When adsorbed SiHI2 on tetragonal WSi2(112) (Si termination, Si precoverage 14.5 nm⁻²) (surface cell area 1.24 nm²) is calculated with rev-vdW-DF2 (remark: an adsorbed state may be short-lived; the search may have missed a lower arrangement of the layer), the net charge of the adsorbed species by Bader analysis is -0.19 e, the work function change upon adsorption, ΔΦ is 0.10 eV and the wavenumber of the stiffest harmonic adsorbate mode is 2129 cm⁻¹.
We ran B2GP-PLYP-D3(BJ)//ωB97X-D3(BJ) on the gas-phase DEA pathway of Cr(C2H4)(CO)4 with Cr(C2H4)(CO)3⁻ as the ionic fragment and CO as the neutral fragment (remark: not checked against measurements; the double hybrid and the other functionals disagree; spin-contaminated) and found that its thermochemical threshold at 0 K is 1.17 eV.
We ran r2SCAN meta-GGA on Sn_{P} in tetragonal AlInP2 (No. 115) and found that its minimum Sn–Al interatomic distance in charge state -1 is 2.55 Å and its Δr(Sn) from the lattice site, q = -1 is 0.06 Å.
We ran harmonic transition-state theory on RPBE//rev-vdW-DF2 on the reaction CH3CH(CH3)OH* → CH3CH(CH2)OH* + H* on Ru(0001) precovered with 1.3 dmbd per nm² (1.59 nm² cell, dmbd: 2,3-dimethylbutadiene) (remark: may be too fast, as any rise to the separated fragments isn't counted; the reactant is unbound in this method, so this means little) and found that its log10 of the forward rate constant in s⁻¹ at 200 °C is 1.6, its log10 of the forward rate constant in s⁻¹ at 300 °C is 3.5 and its log10 of the forward rate constant in s⁻¹ at 400 °C is 4.7.
When an O atom (of a hydroxyl; neighbours Ga at 1.89 Å (which has 4 O), Zn at 2.14 Å (5 O), In at 2.27 Å (5 O); H at 1.005 and 2.28 Å; 1.0 Å from the defect) at two interstitial H from a split H2 (charge 0; as one H on metal and a hydroxyl; the metals nearest to either H are Zn at 1.7 Å, Zn at 1.8 Å, Ga at 2.3 Å, Zn at 2.5 Å and In at 2.7 Å) in amorphous 1:3:6 indium-gallium-zinc oxide is calculated with LAK ΔSCF on r2SCAN geometries (remark: a learned potential made the glass), the O 1s core-level shift (CLS) from the mean O binding energy in the pristine film is 1.89 eV.
When Hf0.5Zr0.5O2 (Pca2₁) doped with Sn at 6.25% of the cation sublattice (-2% biaxially strained (001) film, disorder represented by a single Hf15Zr15Sn2O64 SQS, concerted polarization flip, polar and spacer layers exchanging roles) is calculated with r2SCAN+rVV10, the mean distance moved by the anions relative to the cations is 0.599 Å and the average effective charge carried by an anion during switching is -2.02 e.
When heavily doped InAs (F-43m) with 1.56% substitution of In by Y ([Y] = 2.8×10²⁰ cm⁻³) (neutral dopant repeated periodically, cell clamped at the dopant-free r2SCAN+rVV10 lattice, SO coupling ignored) is calculated with r2SCAN meta-GGA (remark: not checked against measurements), the mean E − E_VBM of the Y d level in the CB is 2.18 eV, the conduction-band Y d-level bottom (VBM set to zero) is 2.02 eV, the Y d-level top in the CB (relative to VBM) is 2.29 eV, the fractional occupancy f of the Y d resonance in the conduction band is 0.0 % and the fraction of the conduction-band Y d level localized on Y is 37 %.
We ran HSE06 ΔSCF on r2SCAN+rVV10 geometries on an O atom (bonded to Si of the surface; accepting an H bond from N) of reacted O3 (split into OH (with H from the slab, on Si), O (on Si) and O (on N)) on β-Si3N4(0001) with 6.0 Si-H and 6.0 NH per nm² (adsorbed at a surface density of 0.67 × 10¹⁴ per cm²) (remark: not checked against measurements; other products may be lower; less sure, as electrons probably drifted into a level that the hole pulls down) and found that its core-level O 1s binding-energy shift relative to O bonded to 2 O in gaseous O3 is -14.35 eV.
When a C atom (in C5H5Co; bonded to H, 2 C and Co; one of 5 alike) of the adsorbed product of the step O-H* + CoCp2 → O-Co(C5H5)* + CpH on hydroxyl-terminated α-Al2O3(0001) at a bridging OH coverage of 15.3 nm⁻² (adsorbed at a surface density of 0.73 × 10¹⁴ per cm²) is calculated with HSE06 ΔSCF on r2SCAN+rVV10 geometries (remark: its lab check passed, but had no case like this; the program warned about the relaxation's electronic state; the product may have lower forms), the binding energy Eb of the carbon 1s level with respect to the vacuum level of the surface without adsorbates (calibrated to one measured line) is 288.49 eV.
When a Si dangling bond (backed by two O and one Si) near the interface of SiO2 on Si0.75Ge0.25(110) strained to Si (1.4 Å into the amorphous SiO2 from interface 1, total charge 0, reaction: Si-Cl + H2O → Si-OH + HCl) is calculated with r2SCAN meta-GGA (remark: one path at one site in one model; a higher saddle may be missing; not checked against measurements), the ETS − EIS is 1.04 eV and the back-reaction barrier, Eb,rev is 1.07 eV.
When P_{i} in tetragonal RuO2 (No. 136) (PH3/H2 atmosphere at 1 bar per gas, in the absence of compound formation) is calculated with r2SCAN meta-GGA (remark: not checked against measurements; run without spin, though r2SCAN would give the crystal moments; beyond the dilute limit, so only a formal value), the log10 of the phosphorus solubility (atoms per host atom) at 100 °C is 2.5, the log10 of the phosphorus solubility (atoms per host atom) at 400 °C is 1.4 and the log10 of the phosphorus solubility (atoms per host atom) at 800 °C is 1.1.
We ran DD-r2SCAN on Ge_{Cd} in zinc blende CdTe (ground-state structure at each charge state q) (remark: not checked against measurements) and found that its one third of the trace of the isotropic elastic dipole tensor, Tr(P)/3, in the +1 charge state with the Fermi energy at the valence-band edge (positive if the defect expands the lattice) is 0.9 eV.
We ran transition-state theory on HSE06-D3(BJ)//r2SCAN+rVV10 with a CCSD(T) cluster correction on the etch step (*Si)3Si(OH) + HF(g) + H2O(g) → (*Si)3SiF + H2O(g) + H2O(g) (HF replacing OH, with H2O as the proton's relay) on OH-Si(111) (every atop Si site bearing one OH) (1.15 nm² surface cell) (remark: r2SCAN+rVV10 missed its lab check on barriers; a higher saddle may lie on the way; the products lie above the transition state) and found that its log10(k/s⁻¹) for barrier crossing from the adsorbed state at 25 °C is -5.8, its log10(k/s⁻¹) for barrier crossing from the adsorbed state at 250 °C is 2.2 and its log10(k/s⁻¹) for barrier crossing from the adsorbed state at 600 °C is 6.4.
When the decomposition of adsorbed SiCl2I2 to adsorbed SiClI2 and adsorbed Cl on silicon-terminated HfSi(210) (indexed with b < c < a) is calculated with rev-vdW-DF2 (remark: this method missed its lab check; it probably has a faster way to split), the TS energy vs. gas-phase reactant is -2.17 eV.
When InP (F-43m) with Al on 6.25% of the In sites (1.2×10²¹ cm⁻³) (periodic array of neutral dopants, at the undoped r2SCAN+rVV10 lattice, no spin-orbit coupling) is calculated with HSE06 on r2SCAN geometries (remark: this method missed its lab check), the calculated change in Eg with doping (host-like valence edge to host-like conduction edge) is 0.059 eV.
When a single zinc atom on the (111) face of copper (unreacted adsorbed state) is calculated with RPBE (remark: the same calculation in r2SCAN+rVV10 missed its lab check), the adatom binding energy Eb, free-atom reference (positive = bound) is 0.73 eV.
We ran harmonic transition-state theory on rev-vdW-DF2 on the reaction SiH2Cl2* → SiHCl2* + H* on Ru/Si-terminated CsCl-type RuSi(110) precovered with 2.1 tmm per nm² (0.97 nm² cell, tmm: trimethylenemethane) (remark: this method missed its lab check on clean surfaces' barriers; the surface itself rearranges; the layer rearranges into a higher form than its reference, and a lower one may exist) and found that its log10 of the site-normalized backward rate constant in s⁻¹ at unit coverages, 300 °C is 6.0 and its log10 of the unblocked reaction probability per gas-surface encounter at 300 °C (no blocking by the layer) is 0.0.
When monoclinic (P21/c) HfO2 with Al on 6.25% of cation sites and H on 3.12% of anion sites (fully relaxed, single Hf30Al2O62H2 SQS) is calculated with r2SCAN meta-GGA (remark: not checked against measurements), the average high-frequency dielectric constant ε∞ is 4.49.
When a Zn atom (bonded to 4 O; 2.75 Å from the defect) at interstitial H (charge -1; as a hydroxyl; nearest metals Zn at 2.4 Å, Zn at 2.4 Å, In at 2.6 Å, In at 2.7 Å and Zn at 2.7 Å) in amorphous In-Zn-O with In:Zn = 1:2 is calculated with HSE06 on r2SCAN geometries (remark: such values missed their lab check; a learned potential made the glass; it may ionize in a larger cell; metals trap two of the electrons, and in HSE06 such forms are almost never as stable as charge +1; includes a lasting rearrangement of the glass), the C_Q(⁶⁷Zn) is -21.9 MHz.
We ran rev-vdW-DF2 on the reaction Ti(CH3)Cp2* → Ti(CH3)(Cp)* + (Cp)* on N/Ti-terminated TiN(100) (remark: this method puts whole depositions too far uphill) and found that its reaction energy for separately adsorbed reactants and products is -0.07 eV.
We ran r2SCAN meta-GGA on the Al_{Ge}–O_{i} complex in diamond-cubic Ge (No. 227) (at the measured lattice, charge -1, Cs symmetry, local vibrational mode: the highest of 4, shared by the defect's Al and O) and found that its harmonic wavenumber shift Δν on substituting ¹⁸O for ¹⁶O at the defect's oxygen site is -43.7 cm⁻¹.
When a loss peak (mostly the O-H stretch of weakly hydrogen-bonded OH bonded to Si; the higher in wavenumber of 2 such) in the infrared difference spectrum (after less before, reacting groups only, field normal to the surface, 20 cm-1 line width) of the step O-HfI3* + H2S → O-HfI2(SH)* + HI (earlier: HfI4 binds at O-H and loses I as HI) on hydroxylated α-cristobalite SiO2(101) (single silanols, 4.9 OH/nm²) (cell area 1.6 nm²) is calculated with r2SCAN+rVV10 (remark: such values missed their lab check in r2SCAN+rVV10; the product may have lower forms), the band position (harmonic approximation) is 3780 cm⁻¹.
We ran HSE06 + a hydrogenic model with r2SCAN's band mass on Li_{i} in cubic Zn7MgSe8 (No. 216) (ordered phase of the alloy) (remark: a lower state may be missing; the host's gap may be too narrow; this method missed its lab check) and found that its (+1/0) CTL above the VBM is 2.47 eV and its (+1/0) CTL below the CBM is 0.02 eV.
When a 5-layer stack of H-MoTe2 in AbA BcB CaC BcB AbA stacking (stacking listed bottom to top, anions in uppercase) is calculated with HSE06-D3(BJ) on r2SCAN+rVV10 geometries (remark: not checked against measurements), the potential step (top vacuum minus bottom vacuum) is 0.0 mV and the 2D electric polarization along the upward surface normal is 0.000 pC/m.
When hydrolysis of the Si–O bond in the SiO2 cluster model Si(OH)F2-OSiH3 by H2O in aqueous solution (1 additional explicit water molecule(s), neat water, associative pathway) is calculated with LC-ωPBE-D3(BJ)/SMD//B3LYP-D4 (remark: this method missed its lab check), the ΔG‡(25 °C, largest rise from reactants or any earlier minimum) is 65.5 kJ/mol and the log10(k_Eyring/s⁻¹) per bond at 25 °C in pure water is 1.3.
We ran r2SCAN ΔSCF on amorphous Ga-Zn-O with Ga:Zn = 1:5 (undefected host, quenched structure no. 6) (remark: such values missed their lab check; a learned potential made the glass) and found that its Δ[EB(O 1s) − EB(Ga 2p)] (mean binding energies, relative to crystalline β-Ga2O3) is -0.22 eV and its change in the mean O 1s − Zn 2p binding energy difference relative to crystalline ZnO is -0.42 eV.
When an O atom (bonded to 3 In, 1 Ga and 1 Zn; 3.91 Å from the defect) at interstitial H (charge +1; as a hydroxyl; nearest metals Zn at 2.3 Å, Ga at 2.4 Å, In at 2.6 Å, Ga at 3.0 Å and In at 3.0 Å) in amorphous 3:2:1 indium-gallium-zinc oxide is calculated with r2SCAN meta-GGA (remark: such values missed their lab check; a learned potential made the glass), the ¹⁷O quadrupole coupling constant (C_Q) is -2.85 MHz and the EFG asymmetry parameter η is 0.86.
When the reaction in which aqueous acid, as H3O⁺, hydrolyzes the Mo–N bond of a MoO2(OH)-NHMoO2OH cluster mimicking an oxidized molybdenum nitride surface (hydrolysis in 1 M etchant with 3 extra explicit solvent waters) is calculated with LC-ωPBE-D3(BJ)/SMD//B3LYP-D4 (remark: this method missed its lab check; the change with temperature is unreliable; the metal has fewer neighbors than in many solids, so may react far more easily than its film; the metal may hold too few waters; ωB97M-V's barriers on metals are below measured ones; forms with a further bridge, which can be much lower, were left out), the decadic logarithm of the Eyring–Polanyi rate per bond in s⁻¹ at 80 °C with etchant at 1 mol dm⁻³ is 7.3 and the decadic logarithm of the Eyring–Polanyi rate per bond in s⁻¹ at 160 °C with etchant at 1 mol dm⁻³ is 7.1.
When the Mg_{Zr}–V_{O} complex in monoclinic ZrO2 (No. 14) (charge -1, spin 1/2, on the O site with 3 Zr at a mean 2.09 Å, about C1 symmetry, nucleus: Zr with 6 O at 2.04 to 2.26 Å, with the most spin) is calculated with HSE06 hybrid DFT (remark: hardly checked against measurements for such a metal; much of the isotropic part may be the PAW potential's error; the isotropic part is numerically unsure by about 3 MHz; the orbital term is left out, and may be large; the isotropic part lacks core polarization), the ⁹¹Zr isotropic hyperfine coupling constant is -96.5 MHz.
When a primary Al recoil in cubic AlSb (No. 216) (E_recoil = 9.95 eV, single run, T = 0 K, N = 144 atoms, CN = 4 (Sb), PKA direction [-1 1 0.2], 43° off the PKA→Sb bond vector, impact parameter b = 0.6 Å to Al 4.3 Å ahead) is calculated with r2SCAN molecular dynamics, the number of surviving Al vacancies is 1, the number of surviving Sb vacancies is 0.00, the number of surviving interstitials, off-site atoms and antisites is 1, the like-atom replacement count is 0.00 and the final PKA displacement is 5.2 Å.
We ran RPBE//rev-vdW-DF2 on Mo(CH2CHCHCH2)3 adsorbed on H-precovered Mo(110) with 11.4 H atoms per nm² (surface cell area 1.75 nm²) (remark: the same calculation in rev-vdW-DF2 missed its lab check on clean surfaces) and found that its E_ads (negative if bound) is 0.12 eV.
We ran DFT (PBEsol) on diffusion of the Si vacancy along the (103)[010] symmetric tilt grain boundary in C11b MoSi2 (remark: not checked against measurements) and found that its E_segr vs the same defect in bulk MoSi2 (<0 = bound) is -1.44 eV.